Calculated properties

rev-vdW-DF2 gives CH3C(C)CH2 adsorbed on Mo/N-terminated β-Mo2N(001) a shortest adsorbate-to-substrate C–Mo bond distance of 2.17 Å, a longest C-C bond length in the adsorbate of 1.52 Å and a d_max(C-H) within the adsorbate of 1.11 Å.

rev-vdW-DF2 gives CH3CHI adsorbed on Mo(110) precovered with 2.3 acac per nm² (1.75 nm² cell, acac: acetylacetonate) (remark: an adsorbed state may be short-lived) a shortest adsorbate-to-substrate C–Mo bond distance of 2.23 Å, a shortest adsorbate-to-substrate I–Mo bond distance of 2.79 Å, a d_max(C-H) within the adsorbate of 1.11 Å, an intramolecular C–C bond length of the adsorbed species of 1.51 Å and a C–I bond length in the adsorbate of 2.30 Å.